First-principles data

Q: What does rVV10 give for substitutional W on the Co site in TiCo [No. 221] (sublattice concentration 1/16) (remark: doubtful)?
A: The total spin magnetic moment of the cell is 10.96 μ_B.